With PBE, we obtain for Ba₂SrTi₃O₉ (space group Pm) a calculated largest gap near EF of 2.213 eV and a calculated E_gap (HOMO-LUMO) of 2.213 eV.